crystal  symmetry  system  functional  remark  result
interstitial Cu in amorphous Sc₂O₃  -  q = +1, average of the lowest-energy sites of the cells  DFT-r2SCAN  this method missed its lab check; a learned potential made the glass  distance from Cu to its nearest atom 1.81 Å
Si  Fd-3m  interstitial Cu at the 90° Shockley partial, Burgers vector 1/6⟨112⟩, line along ⟨110⟩, glide plane (111), core structure: glide set, with the double-period reconstruction, one defect per 15.4 Å of line  DFT-r2SCAN  -  distance from Cu to its nearest atom (at the core, charge +1) 2.38 Å; Löwdin charge of Cu (at the core, charge +1) 0.80 e; distance of its best site from the core's centre (charge +1) 1.5 Å; excess Voronoi volume of its best site in the clean core (charge +1) 1.7 %
hexagonal Zr  P6₃/mmc  Cu on Zr's site at the I2 stacking fault on (0001)  DFT-r2SCAN  -  distance from Cu to its nearest atom (on the site nearest the fault plane) 3.102 Å; distance from Cu to its nearest atom (far from the fault) 3.092 Å; relaxation volume (far from the fault) -13.0 Å³
hexagonal SiC  P6₃mc  Cu on Si's site at the Si core of the basal 90° Shockley partial, 4H polytype, Burgers vector 1/3⟨1-100⟩, line along ⟨11-20⟩, glide plane (0001), core structure: glide set, with the double-period reconstruction, one defect per 12.3 Å of line  DFT-r2SCAN  -  distance from Cu to its nearest atom (in the bulk, charge -1) 1.99 Å; Löwdin charge of Cu (in the bulk, charge -1) 1.12 e; Hirshfeld moment of Cu (in the bulk, charge -1) 0.62 μB
a-C:H (36% H) containing one added Cu atom  -  q = +1, average of the lowest-energy sites of the cells  DFT-r2SCAN  this method missed its lab check; the glass is a bond-switching model  distance from Cu to its nearest atom 2.02 Å
Ge  Fd-3m  Cu on Ge's site at the 30° Shockley partial, Burgers vector 1/6⟨112⟩, line along ⟨110⟩, glide plane (111), core structure: glide set, with its core atoms paired along the line, one defect per 16.1 Å of line  DFT-r2SCAN  -  distance from Cu to its nearest atom (at the core, charge -1) 2.36 Å; Löwdin charge of Cu (at the core, charge -1) 0.78 e; distance of its best site from the core's centre (charge -1) 2.1 Å; excess Voronoi volume of its best site in the clean core (charge -1) 8.5 %